First-principles data

Compound  Space group  System  Method  Remark  Result
WIrTiAl  F-43m  -  HSE06  -  elastic constant C44 123.1 GPa; largest spin moment on one atom 1.397 μB; Poisson's ratio (Hill average) 0.301; longitudinal speed of sound in a polycrystal 5.388 km/s; transverse speed of sound in a polycrystal 2.875 km/s; elastic Debye temperature 388.2 K
IrNiCu  P3m1  in the unit cell of CoNiCu  optB88-vdW  -  density of states within about 0.2 eV of the Fermi level 1.114 states/eV per atom; mean Fermi velocity 2.958 10⁵ m/s; spin polarisation near the Fermi level -13.35 %; largest spin moment on one atom 0.389 μB
Y2Sc2CSn2  I4/mmm  -  SCAN  doubtful: it includes the strain energy of another functional's geometry  formation energy -0.99 eV per atom
HgAg2SiS4  I-42m  -  DD-r²SCANH  -  calculated band gap 1.55 eV
h-ZrRuP  P-62m  -  r²SCAN  doubtful: the average over energy may be far from the value at the Fermi level itself, and can even change the other way  density of states within about 0.2 eV of the Fermi level 0.610 states/eV per atom
Mg2InSc3Cu6  Immm  -  HSE12s  -  calculated band gap 0.00 eV
wurtzite CdSe  P63mc  -  LDA  -  energy relative to the zinc blende structure 1.76 meV/atom
TiSi2C3  Imm2  -  PBEsol  -  bulk modulus 200 GPa
Sc2B  R-3m  in the unit cell of Y2B  HSE06  -  density of states within about 0.2 eV of the Fermi level 0.768 states/eV per atom; mean Fermi velocity 2.702 10⁵ m/s
Ca6SnO8  Fm-3m  pressurized to 1.5 GPa  r²SCAN  -  lowest optical phonon at the zone centre (negative if imaginary) 133.0 cm⁻¹; mean lattice thermal conductivity at 300 K 10.50 W/(m K); mean lattice thermal conductivity at 300 K with a single isotope of each element 10.67 W/(m K)
CoSi  Pnma  -0.5% uniaxial deformation along [010]  OFR2  -  density of states within about 0.2 eV of the Fermi level 0.535 states/eV per atom; energy relative to the unstrained cell 0.199 meV/atom; uniaxial stress, positive in tension -0.702 GPa
Ba2LaZrO6  C2/m  -0.8% uniaxial deformation along [010]  HSE06  -  calculated band gap 0.00 eV
YZrSn  P4/nmm  -  LDA  -  calculated band gap 0.00 eV
Ca3Mg2Cu2As4  P-3m1  -  vdW-DF-cx  -  electron effective mass 0.41 electron masses
Ti4IrAu  P4/mmm  -  HISS  -  volume 15.9 Å³ per atom
ordered In0.75Ga0.25Se0.5S0.5  R3m  -  r²SCAN+D3(BJ)-ATM  -  formation energy -0.70 eV per atom
Hf2PdTe6  R-3  -  PBEsol  -  density of states within about 0.4 eV of the Fermi level 0.525 states/eV per atom; shear modulus (Hill average) 10.06 GPa; Young's modulus (Hill average) 26.23 GPa; highest zone-centre vibration of the computed cell 179.5 cm⁻¹; Poisson's ratio (Hill average) 0.303; longitudinal speed of sound in a polycrystal 2.106 km/s
MgMoAu2  P4/mmm  -  PBEsol  -  lowest optical phonon at the zone centre (negative if imaginary) 76.70 cm⁻¹
InN  F-43m  biaxially strained by +2.4% in the (001) plane  PBEsol  -  energy relative to the unstrained cell 6.616 meV/atom; mean in-plane stress, positive in tension 2.855 GPa
ordered Cd0.125Zn0.875O  P3m1  -  PBEsol  -  volume 12.2 Å³ per atom
InYSn2  P4/mmm  -  PBEsol  -  lowest optical phonon at the zone centre (negative if imaginary) 73.12 cm⁻¹
Ti2SiN  R3m  -  HSE06  doubtful: it includes the strain energy of another functional's geometry  formation energy -1.27 eV per atom
SrMgAu2Ga2  P-3m1  -  optB88-vdW  -  volume 21.7 Å³ per atom
Na3TeF  Pm-3m  -0.8% biaxial strain in the (001) plane  MACE-MPA-0 (machine-learned potential)  -  energy relative to the unstrained cell 0.683 meV/atom; mean in-plane stress, positive in tension -0.649 GPa
RbTlTe  R3m  -  PBEsol  -  bulk modulus 14 GPa
Pb3CdSSe3  Imm2  biaxially strained by -1% in the (001) plane  HSE06  -  calculated band gap 1.28 eV
Mo2BSi  P63/mmc  -  PET-OMat-S (machine-learned potential)  -  formation energy -0.32 eV per atom
Nb2W  I4/mmm  -  HSE12s  -  calculated band gap 0.00 eV
CaWO4  I41/a  -  LDA  -  calculated smallest direct gap 4.106 eV
AuSbTe  C2/c  -  PET-OMat-S (machine-learned potential)  -  lowest optical phonon at the zone centre (negative if imaginary) 36.47 cm⁻¹; mean lattice thermal conductivity at 300 K 1.392 W/(m K); mean lattice thermal conductivity at 300 K with a single isotope of each element 1.396 W/(m K)
NaLi2MoF6  R-3  +3% uniaxial deformation along [0001]  LC-ωPBE  -  calculated band gap 10.57 eV
HfTeH2  I4mm  -  PET-OMat-S (machine-learned potential)  without LO-TO splitting  highest zone-center phonon 1467 cm⁻¹